Computed values

| crystal | symmetry | theory | result |
|---|---|---|---|
| IrRu$_5$ | Cm, #8 | r²SCAN | avg. Bader charge (Ru) 0.07 e; avg. Bader charge (Ir) -0.35 e |
| Nb$_3$TiLaBa$_4$O$_{15}$ | P3m1, #156 | r²SCAN | avg. Bader charge (Ba) 1.60 e; avg. Bader charge (La) 2.21 e; avg. Bader charge (Ti) 2.34 e; avg. Bader charge (Nb) 2.79 e; avg. Bader charge (O) -1.29 e |